DFT results

- orthorhombic AlPb2NbO6 (space group Amm2, #38), Amm2 ordered phase, 67% dissimilar pairs: PBE formation energy from the elements -2.11 eV atom⁻¹
- cubic HfO2 (space group Fm-3m, #225): PBE calculated bandgap 3.76 eV [measured: HfO2 (phase not stated): band gap = 5.8 eV (approximate)]